Computed values

clean (0001)-oriented α-Al2O3 surface, surface Al atom (bonded to 3 O, and to F of the adsorbate; 0.4 Å above the adsorbate-free surface's top heavy atom) beside intact adsorbed SiF4, adsorbed at an areal density of 0.73/nm²
functional: r2SCAN on r2SCAN+rVV10 geometries
remark: partly dissociated, with a bond stretched by over 18%; a bond of the surface opens
Bader charge of Al (ground state): 2.49 e
Bader charge of Al (with the core hole, counting its charge): 2.98 e

AlN(10-10) (clean surface), surface Al atom (bonded to 3 N, and to O of the adsorbate; level with the adsorbate-free surface's top heavy atom) beside intact adsorbed CO2, adsorbed at an areal density of 1.08/nm²
functional: r2SCAN on r2SCAN+rVV10 geometries
Bader charge of Al (ground state): 2.41 e
Bader charge of Al (with the core hole, counting its charge): 2.64 e